{"compound": "RhLiRb₂Br₆", "space_group": "P-3m1, #164", "system": "uniaxial strain ε = +3% along [11-20]", "method": "r²SCAN", "remark": "doubtful: two programs disagree under PBEsol", "shortest Rb–neighbor distance in the first coordination shell [angstrom]": 3.600}
{"compound": "InNaRb₂I₄", "space_group": "P2/m, #10", "method": "r²SCAN", "shortest Rb–neighbor distance in the first coordination shell [angstrom]": 3.605, "longest Rb bond length in the first coordination shell [angstrom]": 3.735}
{"compound": "Rb2NaRhI4Br2", "space_group": "C2/m", "method": "r²SCAN", "shortest Rb–neighbor distance in the first coordination shell [angstrom]": 3.449, "longest Rb bond length in the first coordination shell [angstrom]": 3.966}
{"compound": "CuAuRb₂Se₂", "space_group": "C2/m, #12", "method": "r²SCAN", "shortest Rb–neighbor distance in the first coordination shell [angstrom]": 3.468, "longest Rb bond length in the first coordination shell [angstrom]": 3.709}